Calculated properties

HSE06 on r2SCAN geometries predicts that the (0001) I1 intrinsic stacking fault in ZnO (#186) (periodic images 50 Å apart) (remark: may be wrong, to judge by measurements) has a theoretical band gap narrowing of 0.025 eV, a valence band edge relative to the perfect crystal's of 0.013 eV and a conduction band edge relative to the perfect crystal's of -0.012 eV.
r2SCAN+rVV10 predicts that rutile TiO2 ((001) film at -2% biaxial strain, space group P42/mnm) (remark: not checked against measurements) has a share of O in the valence band edge of 0.99 and a share of Ti in the conduction band edge of 0.97.
r2SCAN+rVV10//rev-vdW-DF2 predicts that the reaction CH3NH2* → CH3* + NH2* on Si-terminated IrSi(011) (axes b < a < c) (remark: not checked against measurements) has a reaction energy (each species adsorbed separately) of -0.77 eV.
RPBE//r2SCAN+rVV10 gives the reaction O-H* + Cu(dmap)2 → O-Cu(dmap)* + Hdmap (first ligand exchange; dmap = 1-dimethylamino-2-propoxo) on α-cristobalite SiO2(101) with 4.9 single silanols per nm² (1.63 nm² cell) (remark: r2SCAN+rVV10 missed its lab check on barriers) an activation barrier (from the adsorbed state) of 0.22 eV, a transition-state energy (relative to the separated reactants) of 0.03 eV, a reverse barrier (from the adsorbed products) of -0.02 eV and an overall barrier (largest rise from any state to a later one, desorption included) of 0.24 eV.
r2SCAN+rVV10 predicts that a single Cu adatom on Cu(111) with Sn in a quarter of its top layer (remark: not checked against measurements; the added element's arrangement is assumed) has a hopping diffusion barrier in the easiest direction of 0.407 eV and a barrier for exchange with a surface atom of 0.983 eV.
CCSD(T)//ωB97X-D3(BJ) gives the gas-phase dissociative ionization e⁻ + TaCl2(OMe) → TaCl2 + OCH3⁺ (rearranged) + 2 e⁻ (remark: not checked against measurements; a ground state's spin is unsure) a thermochemical threshold energy at 0 K of 12.27 eV.
LDA on r2SCAN+rVV10 geometries gives a shorted capacitor of polar (Pca21) HfO2 (001) between Ta-ended TaN(111) electrodes (8 cation planes thick, rock-salt TaN strained to fit the film, abrupt single-domain model, polarization counted from cubic fluorite) (remark: the same calculation in r2SCAN+rVV10 missed its lab check; an electrode reconstructed; includes any change in the interface's bonding) a change in the electron barrier on polarization switching (pointing away from the electrode minus toward it) of -0.60 eV.
r2SCAN ΔSCF on r2SCAN+rVV10 geometries gives a Si atom (bonded to 2 N and 2 C) of intact adsorbed SiMe2(NMe2)2 on bare non-crystalline InGaZnO<sub>4</sub> (surface concentration Γ = 0.86 nm⁻²) (remark: its lab check passed, but had no case like this; one small patch, and a learned potential made the glass) a core-level Si 2p3/2 binding energy (from the vacuum level of the adsorbate-free surface, calibrated to one measured line) of 107.91 eV.
rev-vdW-DF2 predicts that Nb_Mo with an adjacent Te vacancy in freestanding single-layer 2H-MoTe<sub>2</sub> has a most stable charge with Fermi level in mid gap of -1 e.
ωB97M-V//ωB97X-D3(BJ) gives the gas-phase dissociative electron attachment e⁻ + Ta(NtBu)(OH)3 → Ta(OH)3 + NtBu⁻ (remark: not checked against measurements) a thermochemical threshold energy at 0 K of 5.47 eV.
DLPNO-CCSD(T)/CBS//B3LYP-D4 plus ωB97M-V/SMD solvation predicts that Si-Cl bond scission by NH<sub>3</sub> in the halogen-etched Si model cluster Si(SiH<sub>3</sub>)<sub>3</sub>-Cl in water (explicit solvation by 3 further H2O, 1 mol dm⁻³ etchant, by an associative mechanism) (remark: this method missed its lab check; the change with temperature is unreliable; rough, as its top isn't a saddle) has a log10 of the Eyring rate per bond in s⁻¹ (80 °C, 1 mol/L of etchant) of 3.2.
PBE0-D3(BJ) gives gaseous TiCl3(dmae) (dmae: 2-dimethylaminoethoxo) a shortest Ti-Cl distance (centre to ligand) of 2.214 Å, a longest Ti-Cl distance (centre to ligand) of 2.235 Å, a Ti-O distance (centre to ligand) of 1.784 Å, a Ti-N distance (centre to ligand) of 2.407 Å, an intrinsic atomic orbital charge on the central Ti of 1.29 e and a Bader charge on the central Ti of 2.16 e.
HSE06 on r2SCAN geometries gives a Zn atom (bonded to 4 O; 3.21 Å from the defect) at an O vacancy holding one H (charge +1; as H on metal; the missing O was bonded to 2 Ga and 1 Zn; nearest metals Ga at 1.7 Å, Ga at 1.9 Å, Zn at 2.0 Å, In at 3.2 Å and Zn at 3.4 Å) in amorphous indium gallium zinc oxide with an atomic ratio of In:Ga:Zn = 1:1:2 (remark: such values missed their lab check; a learned potential made the glass; the sign means little, as η is near 1) a quadrupole coupling C_Q of ⁶⁷Zn of -22.5 MHz.
r2SCAN+rVV10 predicts that Ti_6 on bare Si(100)-p(2×2) with tilted (buckled) dimers (remark: this method missed its lab check; reactions weren't searched for, so a lower one may exist) has an energy of a form that breaks surface bonds, relative to the lowest intact form of -0.40 eV.
r2SCAN gives the H–O complex (H<sub>i</sub>–O<sub>i</sub>) in β-Si<sub>3</sub>N<sub>4</sub> (charge +1, atom: Si with 4 N at 1.69 to 1.89 Å, 2.4 Å from the defect) a Bader charge of Si (ground state) of 3.06 e and a change in the Bader charge of Si (from the perfect crystal) of -0.02 e.
r2SCAN+rVV10 predicts that the reaction O-H* + WCl5 → O-WCl4* + HCl at a full inhibitor layer of bis(dimethylamino)dimethylsilane (bound by SiMe2(NMe2)2 + H* → SiC4H12N* + C2H7N; 1.8 per nm²) on OH-terminated amorphous Al<sub>2</sub>O<sub>3</sub> (7.2 OH nm⁻²) (1.11 nm² supercell) (remark: one patch of a glass that a learned potential made; the slab has a lower form) has a reacting H-Cl distance at the transition state of 1.51 Å, a reacting W-O distance at the transition state of 1.87 Å, a reacting O-H distance at the transition state of 1.27 Å and a reacting W-Cl distance at the transition state of 2.63 Å.